trigonal CaTiTeO6 (space group P312) by PBEsol → static permittivity 14.9
AcKSe2 (space group R-3m) by PBEsol → static permittivity 11.9
rhombohedral double perovskite Ba2BiSbO6, at 2 GPa by PBEsol → static permittivity 29.2
hexagonal lanthanum scandate (LaScO3) (space group P-6m2) by PBEsol → static permittivity 16.6 [experiment: LaScO3 (Pnma): static permittivity 30 (298 K)]
Al3PAsSb (space group C2221) by PBEsol (remark: doubtful) → static permittivity 12.2
In2GaAl2N5 (space group Cm) by r2SCAN → static permittivity 10.2
tetragonal Rb4SSe (space group P4/mmm), (001) biaxial strain, ε = +0.5% by r2SCAN → static permittivity 5.9
triclinic SrBO3 (space group P1), same cell size and shape as BaBO3 by r2SCAN → static permittivity 9.3
triclinic Bi5SbWO12 (space group P1), (010) biaxial strain, ε = +1.5% by PBEsol → static permittivity 48.2
triclinic Rb2I2BrCl (space group P-1), (2,2) superlattice by PBEsol → static permittivity 8.3
triclinic In2P2S2Te5Se (space group P1) by r2SCAN (remark: doubtful) → static permittivity 12.5
rhombohedral MgSiSe3 (space group R-3) by r2SCAN → static permittivity 16.5
monoclinic InAlPSb (space group Cm) by PBEsol (remark: doubtful) → static permittivity 14.6
rhombohedral Zn3MoO6 (space group R3), (0001) biaxial strain, ε = -2% by PBEsol → static permittivity 27.6
RbLaPbF6 (space group P3) by r2SCAN → static permittivity 21.7
Rb3TaTeSePo2 (space group Cm) by r2SCAN → static permittivity 7.9
orthorhombic CsRb2LiF4 (space group Imm2) by r2SCAN+D3(BJ) → static permittivity 6.7
Sc2YAlN4 (space group P3m1) by r2SCAN → static permittivity 13.5
LaCuOS (space group P4/nmm), at 5 GPa by PBEsol → static permittivity 18.4
rhombohedral ScZn3InO6 (space group R3m), at 8 GPa by r2SCAN → static permittivity 11.1
tI16-B2CO, at 5 GPa by r2SCAN → static permittivity 12.2
cubic barium aluminum tantalate (Ba2AlTaO6) (space group Fm-3m) by SG4 → static permittivity 22.8
tetragonal KLi2VSe4 (space group I-42m) by r2SCAN (remark: doubtful) → static permittivity 10.8
Ba2HgO2Br2 (space group C2/m), +2.4% uniaxial strain along [001], other dimensions held by r2SCAN+D4 → static permittivity 10.1
Ruddlesden-Popper barium orthostannate (space group I4/mmm), +1% [110] uniaxial strain by r2SCAN → static permittivity 17.8
K2PdO2 (space group Immm) by PBEsol → static permittivity 9.4
rhombohedral RbPt2Se3 (space group R-3m) by r2SCAN+D3(BJ) (remark: doubtful) → static permittivity 10.5
Sc2S3 (space group R-3), at 2 GPa by PBEsol → static permittivity 20.3
SrZrO3 (space group R-3) by r2SCAN+D3(BJ) → static permittivity 13.2 [experiment: SrZrO3 (Pnma): static permittivity 30 (ceramic, at 7 GHz)]
tetragonal CsRbTe (space group P4/nmm), (001) biaxial strain, ε = -3% by r2SCAN → static permittivity 5.5
trigonal magnesium orthosilicate (Mg2SiO4) (space group P-3m1), (0001) biaxial strain, ε = +3% by r2SCAN → static permittivity 10.0 [experiment: unstrained Mg2SiO4 (forsterite, Pnma): static permittivity 6.2 (298 K)]
tetragonal CuPN2 (space group I-42d), -3.6% [001] uniaxial strain by PBEsol → static permittivity 11.0